When a 2D form of tolbachite (copper(II) chloride) [C2/m] (3-layer-thick film) is calculated with PBE+D3(BJ), the conduction band minimum below the vacuum level is 6.49 eV. When an antimony atom occupying a sulfur lattice site (site 4 of 4) in TaMo₂ReS₈ [Imm2] (x_Sb = 6.25%) is calculated with PBE+D3(BJ), the cell length a is 3.173 angstrom, the length of lattice vector b is 24.58 angstrom, the c is 5.494 angstrom, the mean dopant–neighbour distance over the 3 closest atoms is 2.768 angstrom and the ΔV/V (per-atom volumes) is 2.133 %. When a zinc monoarsenide(0 1 0) slab [Pbca] (film 11.0 angstroms in thickness) is calculated with PBEsol+U, the VBM depth below vacuum is 4.88 eV. We ran GGA-PBEsol on a neutral manganese-site vacancy in manganese sulfide [R3̄m] (28-site supercell) and found that its average outward displacement of the defect's nearest neighbors is 0.110 angstrom and its displacement d_max of the most displaced host atom is 0.140 angstrom. We ran WC on a hexagonal yttrium oxide(0001) slab [P3̄m1] (film 11.6 angstroms in thickness) and found that its theoretical lowest direct band-gap energy E_dir is 4.310 eV. Experimentally, bulk Y2O3 (Ia-3) has a band gap of 5.5 eV. When WGeSi [I4mm] is calculated with GGA-PBEsol, the electronic density of states near the Fermi level (within about 0.4 eV) is 0.198 states/eV per atom. When a VW₂(0 0 1) slab [Fmmm] (film 19.5 angstroms in thickness) is calculated with MACE-MPA-0 (machine-learned potential), the γ_surf is 3.35 J m⁻². When a gold atom occupying a platinum lattice site in AgPtCu [P3m1] (x_Au = 11.1%) is calculated with GGA-PBEsol, the cell length a is 2.748 angstrom, the c is 6.630 angstrom, the mean dopant–neighbour distance over the 12 closest atoms is 2.768 angstrom and the ΔV/V (per-atom volumes) is 0.647 %. When a 2D form of WSSe is calculated with GGA-PBE (remark: doubtful), the VBM depth below vacuum is 5.03 eV. We ran GGA-PBEsol on a zinc atom occupying a gallium lattice site in GaAlO₃ [R3c] (sublattice concentration 1/8) and found that its cell length a is 4.896 angstrom, its c is 13.22 angstrom, its mean dopant–neighbour distance over the 6 closest atoms is 2.066 angstrom and its ΔV/V (per-atom volumes) is 0.411 %. We ran r²SCAN on a Cu₃Sn(0001) slab [P6₃/mmc] (film 4.3 angstroms in thickness) and found that its work function φ is 4.44 eV. When MoGeSi [Cmcm] is calculated with GGA-PBE (remark: doubtful), the electronic density of states near the Fermi level (within about 0.2 eV) is 0.135 states/eV per atom. We ran LAK on a PbCdSeTe(112̄0) slab [R3m] (film 8.5 angstroms in thickness) (remark: doubtful: it includes the strain energy of another functional's geometry) and found that its γ_surf is 0.09 J m⁻². We ran GGA-PBEsol on Pb₄HfNbTi₂O₁₂ [Amm2] and found that its mean atomic volume is 13.1 Å^3/atom. When magnesium on a lattice site in hexagonal close-packed lithium (sublattice concentration 1/48) is calculated with PET-MAD-S 1.6 (machine-learned potential), the energy of substitution is -0.07 eV. We ran PW91 on a tellurium atom occupying a chlorine lattice site in ordered Cs₀.₅Rb₀.₅Cl [P4/mmm] (sublattice concentration 1/16) (remark: doubtful: it includes the strain energy of another functional's geometry) and found that its energy of substitution is 3.89 eV. When a CoAuC₂Se₂(0 1 0) slab [Pc] (film 11.3 angstroms in thickness) is calculated with GGA-PBE, the γ_surf is -0.20 J m⁻². We ran HSE on a BeSnAs₂(112̄0) slab [R3m] (film 8.0 angstroms in thickness) and found that its conduction band minimum below the vacuum level is 4.33 eV. We ran GGA-PBE on a neutral C vacancy (next to 1 Si and 3 Ta) in TaSiC2 [P63mc] (32-atom cell) and found that its electronic density of states near the Fermi level (within about 0.4 eV) is 0.340 states/eV per atom. When a hafnium atom occupying a vanadium lattice site in TiVO₃ [R3̄] (sublattice concentration 1/8) is calculated with GGA-PBE, the cell length a is 5.078 angstrom, the c is 14.19 angstrom, the mean dopant–neighbour distance over the 6 closest atoms is 2.096 angstrom and the ΔV/V (per-atom volumes) is 1.673 %. When the (010) surface of monoclinic Cu2GeS3 [Cc] (11.2 Å film) is calculated with r²SCAN, the average nearest-neighbor distance is 2.228 angstrom, the film thickness (nucleus to nucleus) is 9.824 angstrom and the minimum nearest-neighbour distance is 2.174 angstrom. When a neutral nitrogen-site vacancy (next to 6 Sc) in YSc₂In₂N₅ [R3m] (30-site supercell) is calculated with GGA-PBE, the average outward displacement of the defect's nearest neighbors is 0.120 angstrom and the displacement d_max of the most displaced host atom is 0.125 angstrom. When a neutral aluminum-site vacancy (site 2 of 2) in LuGaAl₂O₆ [R3] (40-site supercell) is calculated with PBE+D3(BJ), the total spin magnetic moment of the cell is 3 μ_B and the largest single-site spin moment (m_max) is 0.469 μ_B. When the (11-20) surface of AlB2P2As [P3m1] (3.5 Å film) is calculated with r²SCAN+D3(BJ), the VBM depth below vacuum is 5.86 eV. When a NiAs-type chromium monotelluride(112̄0) slab (film 10.1 angstroms in thickness) is calculated with MACE-MPA-0 (machine-learned potential), the γ_surf is 0.54 J m⁻². We ran GGA-PBEsol on a RhCuAl₂(1 1 0) slab [P4/mmm] (film 4.2 angstroms in thickness) and found that its work function φ is 4.80 eV. We ran HSE03 on ordered AlP₀.₆As₀.₄ [R3m] and found that its theoretical lowest direct band-gap energy E_dir is 2.726 eV. We ran rev-vdW-DF2 on scacchite (manganese(II) chloride) [R3̄m] (remark: not the ground state) and found that its ΔHf is -1.17 eV/atom. In experiments on it, the formation enthalpy is -481.3 kJ/mol, or -1.663 eV/atom (298 K). When the (11-20) surface of CdHgS2 [P3m1] (6.3 Å film) is calculated with GGA-PBE, the theoretical energy gap is 1.64 eV. When ZrWMo2Se2Te6 [Pm] is calculated with rev-vdW-DF2, the theoretical energy gap is 0.00 eV. We ran GGA-PBEsol on a neutral silicon-on-manganese antisite defect in CaMnSi [P4/nmm] (24-site supercell) and found that its electronic density of states near the Fermi level (within about 0.4 eV) is 0.692 states/eV per atom, its electron spin polarization in an energy window around EF is -15.76 %, its total spin magnetic moment of the cell is 14.03 μ_B and its largest single-site spin moment (m_max) is 2.351 μ_B. When Cd4HgTe2Se3 [Cm] is calculated with PET-OMat-S+D3(BJ) (machine-learned potential), the compression modulus is 45 GPa.